DFT results

HSE06 with spin–orbit coupling gives AuIrSe2 (R-3m) a thermoelectric power of the undoped crystal parallel to the a axis at 900 K of -605 μV/K and an intrinsic c-axis thermopower at 900 K of -318 μV/K. r2SCAN meta-GGA gives B2 CoAl a mean linear thermal expansivity at 100 K of 3.7 10⁻⁶/K, a mean linear thermal expansivity at 200 K of 8.0 10⁻⁶/K, a mean linear thermal expansivity at 300 K of 9.6 10⁻⁶/K, a mean linear thermal expansivity at 400 K of 10.3 10⁻⁶/K, a mean linear thermal expansivity at 500 K of 10.7 10⁻⁶/K and a mean linear thermal expansivity at 700 K of 11.0 10⁻⁶/K.